When P at the fcc Cu Σ13(510)[001] STGB (1.02 solutes per nm² of boundary) is calculated with RPBE (remark: the same calculation in r2SCAN missed its lab check), the impurity segregation energy at its preferred segregation site, relative to its preferred site in bulk copper (negative if bound) is -0.69 eV.

We ran GGA-PBEsol on In diffusion along the coincidence interface of Cu(111) with Ru(0001) (matched at 13:12 surface cells, rotated by 16.1°, Ru strained by -2.7% and -2.7%) (remark: the same calculation in r2SCAN missed its lab check; an idealized interface) and found that its energy of the segregated solute minus that at its most stable site in bulk Cu is -0.30 eV.